Simulation summary

Q: What does r2SCAN+rVV10 give for orthorhombic Au2CsAsSe4 in I222?
A: The theoretical lowest direct bandgap is 0.97 eV and the theoretical band gap in the presence of spin-orbit coupling is 0.94 eV.

Q: What does r²SCAN give for rhombohedral Al12Mg16Sr in R3m?
A: The mean Sr Bader volume is 18.7 Å³, the mean Mg Bader volume is 8.8 Å³ and the mean Al Bader volume is 35.9 Å³.

Q: What does r2SCAN+U+rVV10 give for monoclinic CuTlRbCl4 in P21/m (remark: Some of its fitted couplings may be false, so none of these values can be relied on)?
A: The average copper spin moment with its induced spin polarisation included is 1 Bohr magnetons.

Task: estimate the r²SCAN result for triclinic Ga3Ru2La2 in P-1.
Answer: elastic tensor component C45 -1.0 GPa, elastic tensor component C46 1.7 GPa and elastic tensor component C56 -13.9 GPa

Q: What does r²SCAN give for rhombohedral Al9Mg2Y in R-3m?
A: The DOS at EF is 0.44 per eV per atom.

Task: estimate the HSE06 result for hexagonal MoS2 in P-6m2.
Answer: theoretical lowest direct bandgap 2.14 eV and theoretical band gap in the presence of spin-orbit coupling 1.76 eV

Task: estimate the r²SCAN result for the 121Sb Mössbauer spectrum of Rh4Sn3Sb in Pm.
Answer: δ(Sb) relative to InSb 1.37 mm/s, e²qQ for Sb -3.57 mm/s, principal EFG component Vzz at the Sb site 8.14 ×10²¹ V/m² and EFG asymmetry parameter η at the Sb site 0.90

Task: estimate the HSE06 result for K2Ag2HfTe4 in C222.
Answer: theoretical Eg 1.99 eV

Task: estimate the r2SCAN+rVV10 result for monoclinic KCsTe5 in Cm.
Answer: mean Cs Bader volume 37.3 Å³, mean K Bader volume 24.3 Å³ and mean Te Bader volume 42.9 Å³

Q: What does r2SCAN+U give for triclinic CrMn3P6Te2O24 in P1?
A: The pressure coefficient of the band gap dE_g/dP is 1.5 meV/GPa, the theoretical band-gap deformation potential dE_g/d ln V is -0.06 eV, the theoretical logarithmic volume derivative of the minimum direct bandgap is -1.00 eV, the logarithmic derivative of the magnetic moment with respect to volume is 0.01 and the modulus of hydrostatic compression is 41.2 GPa.

Q: What does r²SCAN give for RhPd6Pt5 in Immm?
A: The ΔHf is -0.01 eV per atom.

Q: What does r2SCAN+rVV10 give for triclinic C10H9N3OS in P-1?
A: The number of electrons in occupied 2p states per C atom is 2.7, the occupied C 2p band center relative to the valence band maximum is -5.05 eV, the number of electrons in occupied 1s states per H atom is 0.6, the occupied H 1s band center relative to the valence band maximum is -6.53 eV, the number of electrons in occupied 2p states per O atom is 4.7 and the occupied O 2p band center relative to the valence band maximum is -3.54 eV.

Q: What does r2SCAN+rVV10 give for Th2PuSe3 in P-3m1?
A: The principal EFG component Vzz at the Th site is -0.74 ×10²¹ V/m², the EFG asymmetry parameter η at the Th site is 0.84, the magnitude of the Th quadrupole coupling constant is 55.8 MHz and the highest Th NQR frequency is 15.2 MHz.

Task: estimate the r²SCAN result for rhombohedral Zr8C5N3 in R-3m.
Answer: ħω_p 5.70 eV, square root of the mean-square Fermi velocity 8.72 ×10⁵ m/s, interconnect figure of merit ρλ 13.3 ×10⁻¹⁶ Ω m², lowest plasma frequency ωp 5.64 eV, Drude plasma energy (maximum over directions) 5.73 eV and ρ0λ along the best axis 13.2 ×10⁻¹⁶ Ω m²

Task: estimate the r²SCAN result for hexagonal Ga3Rh2Sr in P6/mmm.
Answer: average volume per atom 18.2 Å³/atom

Q: What does r²SCAN give for Zr3Mn2Si3 in Cmcm?
A: The ΔHf is -0.78 eV per atom.

Q: What does r²SCAN give for Y8ZnC4 in C2/m?
A: The μ_Zn is -0.11 Bohr magnetons.

Task: estimate the r2SCAN+rVV10 result for Yb(OH)2Cl in Pnma.
Answer: Yb spin moment magnitude (with SOC) 0.86 Bohr magnetons

Q: What does r²SCAN give for orthorhombic Ag5Sr2Li5 in Pmmm?
A: The number of electrons in occupied 4d states per Ag atom is 9.9 and the centroid of the occupied Ag 4d PDOS (EF = 0) is -4.91 eV.

Task: estimate the r²SCAN result for Na6CrP4 in P63mc.
Answer: ΔE(VB1–VB2) 0.00 eV

Task: estimate the r²SCAN result for orthorhombic Sn5Ga3 in Cmmm.
Answer: DOS at EF 0.45 per eV per atom

Q: What does r²SCAN give for orthorhombic PdCa4Ge3 in Pmm2?
A: The ΔHf is -0.72 eV per atom.

Task: estimate the r2SCAN + SOC result for orthorhombic Pt3V in Pmmn.
Answer: mL(V) with the spin axis along [1 0 0.08] 0.069 Bohr magnetons and mL(V) with the spin axis along [−0.09 0 1] 0.071 Bohr magnetons

Task: estimate the r2SCAN+U result for trigonal PuNiLaO6 in P-31c.
Answer: average volume per atom 14.2 Å³/atom

Task: estimate the r²SCAN result for tetragonal CrCuSr2O3S in P4/nmm.
Answer: total magnetic moment per atom 0.00 μB per atom

Q: What does r2SCAN+rVV10 give for Pb2Cu(OH)4Cl2 in P4mm?
A: The total magnetic moment per atom is 0.00 μB per atom.

Q: What does r2SCAN+rVV10 give for triclinic PuScBr4 in P-1?
A: The principal EFG component Vzz at the Sc site is -2.42 ×10²¹ V/m², the EFG asymmetry parameter η at the Sc site is 0.79, the magnitude of the Sc quadrupole coupling constant is 12.8 MHz and the highest Sc NQR frequency is 2.57 MHz.

Q: What does r²SCAN give for tetragonal SnIn2PdSr in I4mm?
A: The number of electrons in occupied 4d states per Pd atom is 9.4, the centroid of the occupied Pd 4d PDOS (EF = 0) is -3.10 eV, the number of electrons in occupied 5s states per In atom is 1.2, the centroid of the occupied In 5s PDOS (EF = 0) is -5.50 eV, the number of electrons in occupied 5p states per In atom is 2.1 and the centroid of the occupied In 5p PDOS (EF = 0) is -3.08 eV.

Task: estimate the r²SCAN result for tetragonal CuPt3Mg2Si4 in P-4m2.
Answer: unscreened free-carrier plasma energy ħω_p 5.70 eV, lowest principal unscreened plasma frequency 5.47 eV, first (lowest) plasmon energy 18.81 eV, −ε′/ε″ (633 nm) 0.98, total solar absorptance of an opaque surface 31 % and T_lum (film thickness 10 nm) 39 %

Q: What does r²SCAN give for Hf2NbNi in P4/mmm?
A: The average Bader charge of Hf is 0.99 e, the average Bader charge of Nb is -0.59 e and the average Bader charge of Ni is -1.39 e.

Task: estimate the r²SCAN result for monoclinic Co2Sc5 in C2/c.
Answer: volume-normalised absorption cross-section of a small spherical particle in water over 400–700 nm 15 μm²/μm³ and volume-normalised absorption cross-section of a small spherical particle in water over 700–1350 nm 5.2 μm²/μm³

Q: What does r²SCAN give for tetragonal ZnCo3Ti2 in P4/mmm?
A: The average Bader charge of Ti is 1.36 e, the average Bader charge of Co is -0.91 e and the average Bader charge of Zn is 0.01 e.